Computed values

At the DFT-r2SCAN level, Ga2Ni2Cr [Cmcm] shows a largest atomic magnetic moment of 2.86 μB, a μ_0M_s of 0.00 T, a magnitude of the spin polarization at the Fermi level of 0.00 % and an energy advantage of parallel spin alignment over the best alternative arrangement of -472 meV per magnetic atom. According to PBEsol+DMFT at 600 K with a fixed double counting, Ga5Rh8Co3 [Pm-3m] (double counting: fixed, kelvin: 600) has a percentage of magnetic-ion-derived states at the poorer edge of the DMFT gap E_g, reported as 0 if E_g is zero or set by a wide band of 0.00 %. According to r2SCAN+rVV10, InAl4As5 [P21] has a ΔH_f of -0.55 eV per atom. At the DFT-r2SCAN level, VCr2MnTe6 [R-3] shows a ΔH_f of -0.49 eV per atom. At the DFT-HSE06 level, VO [Pmmn] shows a calculated electronic band gap of 3.23 eV. At the r2SCAN+rVV10 level, SnBiLaO6 [P2/c] shows a ΔH_f of -2.13 eV per atom. According to DFT-r2SCAN, PdGeO3 [C2/c] (spin-unpolarized) has a crystal density of 7.27 g cm⁻³, an E_coh per atom of 4.48 eV per atom and a D(E_F) of 0.121 per eV per atom. At the PET-MAD, harmonic, on a structure that the potential relaxed and DFT didn't level, NbLaO3 [Pma2] shows a frequency of the softest zone-centre optic mode with a machine-learning interatomic potential (negative when imaginary) of 14 cm-1, an ω_max(Γ) (MLIP, no LO-TO splitting) of 628 cm-1, a MLIP-predicted frequency of the softest cell-doubling mode (negative for an unstable mode) of 13 cm-1, a MLIP minimum phonon frequency ω_min (negative if imaginary, otherwise 0) of 0 cm-1, a highest phonon wavenumber calculated with a machine-learning force field of 643 cm-1 and an average phonon frequency from a machine-learning interatomic potential of 321 cm-1. At the r2SCAN+rVV10 level, NbTaGe2As6 [P2/m] shows a crystal density of 7.09 g cm⁻³, a decomposition energy ΔE_d (compound minus competing phases) of 80 meV per atom, an E_coh per atom of 4.46 eV per atom and a D(E_F) of 0.13 per eV per atom. At the r2SCAN+U level, W2MgO6 [Pmn2_1] shows a volume of 11.6 A^3/atom. At the DFT-r2SCAN level, RuNpMgO6 [Cmm2] (remark: the magnetic order is undecided) shows a largest atomic magnetic moment of 1.10 μB, a μ_0M_s of 0.00 T and a magnitude of the spin polarization at the Fermi level of 0.00 %. At the r2SCAN+rVV10 level, WAg4Te4 [P-1] shows a crystal density of 8.62 g cm⁻³, a decomposition energy ΔE_d (compound minus competing phases) of 37 meV per atom, an E_coh per atom of 3.51 eV per atom and a D(E_F) of 0.11 per eV per atom. According to DFT-r2SCAN, IrCu2Sr2O5 [Cmmm] has a crystal density of 7.00 g cm⁻³, a decomposition energy ΔE_d (compound minus competing phases) of 120 meV per atom, an E_coh per atom of 4.86 eV per atom and a D(E_F) of 0.26 per eV per atom. At the r2SCAN+rVV10 level, BiBa2Br [R-3m] shows a calculated smallest direct band-gap energy E_g,dir of 1.11 eV. At the DFT-r2SCAN level, MoSc2N4 [Cmcm] shows a ΔH_f of -1.14 eV per atom. At the DFT-r2SCAN level, Be2MgH6 [P2_1] (remark: the crystal is unstable) shows a decomposition energy per H2 released of 0.23 eV per molecule. At the r2SCAN+rVV10 level, an In2Tl4TeSe4(110) slab [Cmc2_1] shows an E_surf of 0.34 J m-2. At the DFT-r2SCAN level, MnCsTe2 [I-4m2] shows a crystal density of 4.84 g cm⁻³, a decomposition energy ΔE_d (compound minus competing phases) of 155 meV per atom, an E_coh per atom of 2.88 eV per atom and a D(E_F) of 0.40 per eV per atom. According to DFT-r2SCAN, Ni3Pd5Se2 [P1] (remark: the magnetic order is undecided) has a largest atomic magnetic moment of 0.16 μB, a μ_0M_s of 0.04 T, a magnitude of the spin polarization at the Fermi level of 11 % and an energy advantage of parallel spin alignment over the best alternative arrangement of 0.0 meV per magnetic atom. At the DFT-r2SCAN level, InTi3N5 [P2/m] shows a ΔH_f of -1.27 eV per atom. At the DFT-r2SCAN level, Pd2Mn3 [Immm] shows a ΔH_f of -0.41 eV per atom. At the DFT-r2SCAN level, ScSr4O5 [P-3m1] shows a crystal density of 4.46 g cm⁻³, a decomposition energy ΔE_d (compound minus competing phases) of 76 meV per atom, an E_coh per atom of 5.53 eV per atom and a D(E_F) of 0.10 per eV per atom. At the r2SCAN+U level, Y2MnMoO6 [P21/c] shows a crystal density of 5.78 g cm⁻³ and a decomposition energy ΔE_d (compound minus competing phases) of 25 meV per atom. At the DFT-HSE06 level, MoWO6 [I2_12_12_1] shows a ΔH_f of -1.97 eV per atom.